Simulation summary

Calculations on the (011) surface of MgCrO4 (space group Cmcm) (no spin) with r2SCAN yield a valence band maximum below the vacuum level of 7.84 eV.
With r2SCAN, we obtain for InMg2CuSe4 (space group Cm) a formation energy of -0.98 eV/atom.
Calculations on CoZn3 (space group I4/mmm) with r2SCAN yield a formation energy of -0.03 eV/atom.
With r2SCAN, we obtain for Y2Co2Al (space group Immm) (no spin) a K0 of 98 GPa.
Calculations on In2SrI8 (space group C2/m) with r2SCAN+rVV10 yield a K0 of 8 GPa.
Calculations on a GaCdAgTe3(0 1 0) slab (space group Cm) with r2SCAN+rVV10 yield a surface formation energy of 0.35 J/m².
With r2SCAN, we obtain for GaZn2AgSe4 (space group I-4) a formation energy of -0.68 eV/atom.
Calculations on Fe5B6 (space group Cmmm) with r2SCAN yield a formation energy of -0.19 eV/atom.
Calculations on Mg2MnF6 (space group P-31m) with derived from the RPA on the spins' coupling (on r2SCAN+U's orbitals) (remark: too small to rank the orders) yield a RPA energy of the ferromagnetic state relative to the most stable antiparallel order of 0.0 meV per magnetic atom.
With G0W0 from r2SCAN, we obtain for Ag4TeSe2 (space group C2/m) a lowest direct r2SCAN+G0W0 bandgap of 0.28 eV and an energy of the minimum direct gap above Eg in r²SCAN-based G₀W₀ of 0.00 eV.
Calculations on the (100) surface of Ta2VO6 (space group P42/mnm) with r2SCAN yield a surface formation energy of 1.42 J/m².
Calculations on CrLiSi2O6 pyroxene (space group C2/c) with r2SCAN+U yield a shear modulus of 79 GPa and a Young's modulus of 198 GPa.
With derived from the RPA on the volume (on r2SCAN's orbitals), we obtain for HT-clinoenstatite magnesium metasilicate a RPA mass density of 3.09 g/cm³. As measured, MgSiO3 (enstatite, Pbca) has a density of 3.19 g/cm³ (initial density before shock).
Calculations on indium mononitride (InN) (space group F-43m) with r2SCAN yield a ρ_calc of 6.85 g/cm³, a formation energy ΔEcp relative to the most competing phases of 13 meV/atom, an E_coh of 3.68 eV/atom and a D(EF) of 0.00 per eV per atom. Experiment gives it a density of 6.97 g/cm³ (cubic, X-ray). Experiment gives InN (P63mc) a cohesive energy of 175.2 kcal/mol.
With TASK, we obtain for GaHg2LiS4 (space group I-42m) a calculated Eg^dir − Eg (TASK) of 0.00 eV.
With diffusion Monte Carlo on cohesion (with LDA's fixed nodes, against r2SCAN), we obtain for Sr2Ba2As2O (space group I4/mmm) a DMC correction to E_coh of -0.15 eV/atom.